Computed values

A (010) slab of InIr in C2/m (8.9 Å film) was studied in HSE06 hybrid DFT, where its electron work function equals 4.62 eV.

A (110) slab of Al3Pt2Rh in P4/mmm (4.1 Å film) was studied in optB86b-vdW, where its electron work function equals 5.06 eV.

Within optPBE-vdW, a (311) slab of simple cubic Po (6.0 Å film) is found to have an electron work function of 4.74 eV.

Within DFT (PBEsol), a (001) slab of GeNiTa in Pnma (7.1 Å film) is found to have an electron work function of 4.36 eV.